Simulation summary

atomic Si on the Al-terminated γ-TiAl(110) surface, indices of the four-atom cell, 1.5 Si atoms/nm², most stable site / rev-vdW-DF2 (remark: metastable, as a structure with a displaced host atom lies lower) / ν_min(Si) (lowest of 3 modes, fixed host): 65 1/cm / vibrational wavenumber of Si in the frozen host (intermediate mode of three): 216 1/cm / highest of the three Si normal-mode frequencies in a rigid host: 264 1/cm